Computed values

UTaC₂ in R3̄m, #166 was studied in r2SCAN+rVV10, where its net magnetization equals 0.00 μB per atom. Within r2SCAN meta-GGA, AgBe₁₆Sn₁₅As₃₂ in P4̄, #81 is found to have a net magnetization of 0.00 μB per atom. Within r2SCAN meta-GGA, Zr₆N in P3̄m1, #164 is found to have a net magnetization of 0.00 μB per atom. Sr8Y3Cu8BeNb4O32 in P1 was studied in r2SCAN+U (remark: the magnetic order is undecided), where its net magnetization equals 0.02 μB per atom. AlSbSe₃ in Cmc2₁, #36 was studied in r2SCAN+rVV10, where its net magnetization equals 0.00 μB per atom. Within HSEsol, Ca₇Ag₁₆SnTe₁₆ in P3̄m1, #164 is found to have a net magnetization of 0.00 μB per atom. Within r2SCAN meta-GGA, LiSc₄Se₅ in I4/m, #87 is found to have a net magnetization of 0.00 μB per atom. Y₁₅CoO₁₆(O₂)₈ in Cm, #8 was studied in PBE0 (remark: the magnetic order is undecided), where its net magnetization equals 0.08 μB per atom. SrNi₄Sn₂ in I4/mcm, #140 was studied in DFT (PBEsol), where its net magnetization equals 0.00 μB per atom. KLiZnO₂ in C2/m, #12 was studied in r2SCAN meta-GGA, where its net magnetization equals 0.00 μB per atom. Mg₃In₂S₆ in P3̄m1, #164 was studied in r2SCAN meta-GGA, where its net magnetization equals 0.00 μB per atom. Within r2SCAN meta-GGA, Pr₂Co₁₄Al₃ in R3̄m, #166 (remark: 4f moments left out) is found to have a net magnetization of 1.14 μB per atom. alpha-Nb₂C in Pnma, #62 was studied in r2SCAN+rVV10, where its net magnetization equals 0.00 μB per atom. S₈O in Pca2₁, #29 was studied in r2SCAN+D4, where its net magnetization equals 0.00 μB per atom. Within PBE0, Zr₇Ti(P₂O₇)₈ in P1̄, #2 is found to have a net magnetization of 0.00 μB per atom. ZnSc₆S₄ in Cmcm, #63 was studied in r2SCAN meta-GGA, where its net magnetization equals 0.00 μB per atom. CaZnOS in P6₃mc, #186 was studied in r2SCAN meta-GGA, where its net magnetization equals 0.00 μB per atom. Within r2SCAN+U, Ca₁₆SnMo₁₅O₄₈ in P1̄, #2 (remark: the magnetic order is undecided) is found to have a net magnetization of 0.03 μB per atom. Within r2SCAN meta-GGA, Co₃RuO₈ in Immm, #71 is found to have a net magnetization of 0.09 μB per atom. Within r2SCAN meta-GGA, ScPt₂B in P6₂22, #180 is found to have a net magnetization of 0.00 μB per atom. Within r2SCAN+D4, GeNb₃Te₆ in Pnma, #62 (remark: the magnetic order is undecided) is found to have a net magnetization of 0.00 μB per atom. Within r2SCAN meta-GGA, Ba₆Nb₅S₁₇ in P1, #1 is found to have a net magnetization of 0.00 μB per atom. Hg₁₆Be₁₆Te₃₁Se in C2, #5 was studied in HSEsol, where its net magnetization equals 0.00 μB per atom. Within r2SCAN meta-GGA, CaPtP in I4₁md, #109 is found to have a net magnetization of 0.00 μB per atom. Within rev-vdW-DF2, BiScSe3 in R3m is found to have a net magnetization of 0.00 μB per atom. Within r2SCAN+rVV10, Na₂ZnSnS₄ in I4̄, #82 is found to have a net magnetization of 0.00 μB per atom. Within r2SCAN+rVV10, IrCuAl₂ in P4/mmm, #123 is found to have a net magnetization of 0.00 μB per atom. Within r2SCAN meta-GGA, TiCr₂ in Fd3̄m, #227 is found to have a net magnetization of 0.00 μB per atom. Within r2SCAN meta-GGA, La₃Cu₂ in I4/mmm, #139 is found to have a net magnetization of 0.13 μB per atom. Within HSE06 hybrid DFT, GeSiTe₃ in P3̄1m, #162 is found to have a net magnetization of 0.00 μB per atom. Gd₂PI₂ in P3̄m1, #164 was studied in r2SCAN+rVV10, where its net magnetization equals 0.00 μB per atom. Within r2SCAN meta-GGA, NaCu2S2 in P-3m1 is found to have a net magnetization of 0.00 μB per atom.